{"formula": "Co3VPO8", "sg": "C2/m", "xc": "DFT-r2SCAN", "net moment [μB/atom]": 0.00}
{"formula": "WHfO4", "sg": "Pc, no. 7", "xc": "BLYP", "remark": "doubtful: the average over energy may be far from the value at the Fermi level itself, and can even change the other way", "density of states within about 0.4 eV of the Fermi level [states/eV per atom]": 0.358}